{"formula": "HCl3", "sg": "P21/m", "xc": "MVS", "calculated direct gap Eg,dir [eV]": 2.387}